[r2SCAN molecular dynamics] (111) surface of copper, initially bare, with 1.5 oxygen atoms added per square nanometer, recoil ejection of CuO from the surface, CuO kicked as a unit along the outward surface normal, shared ligands included, bound by 9 Cu-Cu and 2 O-Cu bonds, Cu 1.09 Å below the topmost atom, 0.66 nm² supercell, T = 0 K, one 7.744 eV recoil trajectory: atomic-sphere magnetic moment of the CuO group at t = 13.43 fs = 0.00 μB, atomic-sphere magnetic moment of the CuO group at t = 26.17 fs = 0.00 μB, atomic-sphere magnetic moment of the CuO group at t = 41.91 fs = 0.00 μB, atomic-sphere magnetic moment of the CuO group at t = 61.77 fs = 0.00 μB, atomic-sphere magnetic moment of the CuO group at t = 81.8 fs = 0.00 μB, atomic-sphere magnetic moment of the CuO group at t = 100.89 fs = 0.00 μB